Simulation summary

We ran PBEsol on r2SCAN geometries on Be on Ir's site in amorphous Ir45Ta55 (mean over sites) (remark: not checked against measurements; a learned potential made the glass; only 2 sites gave a value; sites were chosen for an easy hop of the host's atom) and found that its binding energy to a neighbouring Ir vacancy (positive if they attract) is -0.10 eV and its barrier to hop into a neighbouring Ir vacancy is 1.36 eV.